DFT results

- Rb6Te2SeS in P3: PET-MAD-S 1.6 (machine-learned potential) volume 41.3 Å³/atom